Compound, Symmetry, System, Functional, Remark, Result
uncovered (0001) face of ruthenium, -, "surface Ru atom (bonded to 9 Ru, and to Cl of the adsorbate; level with the adsorbate-free surface's top heavy atom; one of 7 alike) beside reacted WCl6 (split into Cl4W (on Ru) and 2 × Cl (on Ru)), adsorption density 0.99 nm⁻²", r2SCAN+rVV10, other products may be lower, d_min(Ru–Ru) 2.55 Å; maximum bond distance r_max(Ru–Ru) 2.75 Å; interatomic distance of the Ru-Cl bond (substrate to adsorbate) 2.50 Å
N2O adsorbed on a free monolayer of WSe2, -, "coverage 0.66 per nm², intact", r2SCAN+rVV10, -, surface distortion energy 0.00 eV; molecular deformation energy on adsorption 0.00 eV; interaction energy between the deformed adsorbate and the deformed surface -0.18 eV; nonlocal vdW term of the adsorption energy -0.12 eV; ΔZPE_ads 0.01 eV; maximum harmonic frequency of the adsorbate 2334 cm-1
"SrTiO3 (perovskite, 8 f.u. cell, 1 Bi in place of Sr, 1 Sc in place of Ti)", -, "one quasi-random cell, stress-free, space group R3, pseudocubic axes a ≤ b ≤ c", DFT (LDA), not checked against measurements; omits the quantum motion that keeps real SrTiO3 non-polar; includes local shifts around the defects, site-averaged Ti polar displacement δa 0.071 Å; mean Ti polar displacement along the b axis 0.071 Å; average polar displacement of Ti along c 0.071 Å
Hf (hafnium), "P6_3/mmc, no. 194", "vacancy-trapped fluorine, vacancy creation plus F insertion from a F2 gas reservoir, F–Hf coordination number 3", r2SCAN+rVV10 on rescaled r2SCAN geometries, not checked against measurements, dissolution energy neglecting zero-point vibrations -2.08 eV; dissolution energy with r2SCAN zero-point correction -2.06 eV